compound, space group, system, method, remark, result
Nb2C, P-3m1, "Nb migration by the vacancy mechanism, path: the easiest", r2SCAN on a learned potential's paths, -, migration barrier 2.47 eV
Ag3PO4, P-43n, "Ag migration by the vacancy mechanism, charge: 1, path: the easiest", r2SCAN on a learned potential's paths, -, migration barrier 0.08 eV
monoclinic hafnium(IV) oxide, -, "Si_i migration, +4 charge state", CCSD(T) embedded in RPA+, this method missed its lab check, migration barrier (within the (1 0 0) plane) 2.62 eV
diamond-cubic germanium, "Fd-3m, cubic", "Be_i migration, +2 charge state", r2SCAN, -, migration barrier (in all three dimensions) 0.13 eV
β-gallium sesquioxide, "C2/m, monoclinic", "Cr_i migration, +3 charge state, unpaired electrons: 3", r2SCAN, "In r2SCAN a form with the displaced host atom further from the guest, or the host further rearranged, lies up to 0.3 eV below the lowest compact form; By the program's test, r2SCAN's top is a crossing of two electronic states, and not a smooth saddle", migration barrier (along [0 0 1]) 1.43 eV
wurtzite gallium mononitride, -, "gallium-vacancy-assisted migration of gallium-site tin, -2 charge state", r2SCAN, this method missed its lab check, migration barrier (within the (0 0 1) plane) 2.38 eV
Sc2O3, -, "Na migration by the interstitial mechanism, bixbyite, charge +1", HSE06, this method missed its lab check, migration barrier (in all three dimensions) 1.50 eV
zinc-blende ZnTe, "F-43m, cubic", "zinc-vacancy-assisted migration of zinc-site copper, -3 charge state", HSE06, "The guest and the vacancy have formal charges of one sign, so they may repel, and be kept together only by the definition", migration barrier (in all three dimensions) 1.23 eV; top of the highest hop in which the guest moves 1.04 eV
zinc-blende ZnSe, -, "selenium-vacancy-assisted migration of selenium-site chlorine, +3 charge state", CCSD(T) embedded in RPA+, "The guest and the vacancy have formal charges of one sign, so they may repel, and be kept together only by the definition; this method missed its lab check", migration barrier (in all three dimensions) 1.45 eV
corundum aluminum(III) oxide, -, "oxygen-vacancy-assisted migration of oxygen-site fluorine, +3 charge state", HSE06, "The guest and the vacancy have formal charges of one sign, so they may repel, and be kept together only by the definition; this method missed its lab check", migration barrier (in all three dimensions) 1.50 eV
bulk 2H-tungsten(IV) sulfide, -, "Ti_i migration, +1 charge state, unpaired electrons: 3", HSE06, this method missed its lab check, migration barrier (within the (0 0 1) plane) 0.80 eV
Rb6Cl5, "C2/m, monoclinic", "Rb_i migration, ion charge: 1, path: the easiest", r2SCAN+rVV10 on a learned potential's paths, -, migration barrier 0.18 eV
BAs, -, "Mg migration by the interstitial mechanism, zinc-blende, charge +2", HSE06, this method missed its lab check, migration barrier (in all three dimensions) 2.14 eV
monoclinic zirconium(IV) oxide, -, "H_i migration, -1 charge state", HSE06, this method missed its lab check, migration barrier (within the (1 0 0) plane) 1.50 eV
Y2O3, -, "B migration by the interstitial mechanism, bixbyite, charge +3", RPA+ on r2SCAN's orbitals, this method missed its lab check, migration barrier (in all three dimensions) 2.31 eV
InP, -, "F migration by the interstitial mechanism, zinc-blende, charge -1", HSE06, not checked against measurements, migration barrier (in all three dimensions) 1.04 eV